{"formula": "YSi2", "sg": "C2/m", "xc": "DFT (PBEsol)", "K_0 [GPa]": 96}
{"formula": "monoclinic MnPtNi4", "sg": "C2/m", "xc": "MACE-MPA-0 (machine-learned potential)", "K_0 [GPa]": 191}
{"formula": "trigonal Ta3Co2Mo4", "sg": "P-3m1", "xc": "MACE-MPA-0 (machine-learned potential)", "K_0 [GPa]": 224}
{"formula": "MnPd5Si", "sg": "P4/mmm", "xc": "MACE-MPA-0 (machine-learned potential)", "K_0 [GPa]": 150}
{"formula": "rhombohedral C5P4", "sg": "R3c", "xc": "r²SCAN+D3(BJ)", "K_0 [GPa]": 7}
{"formula": "monoclinic platinum dibismuthide (PtBi2)", "sg": "C2/m", "xc": "r2SCAN meta-GGA", "K_0 [GPa]": 32}
{"formula": "wurtzite-derived Mg2SbN3", "sg": "Cmc2_1", "xc": "DFT (PBEsol)", "K_0 [GPa]": 121}
{"formula": "tetragonal Ba2HfO4", "sg": "I4/mmm", "xc": "BEEF-vdW", "K_0 [GPa]": 108}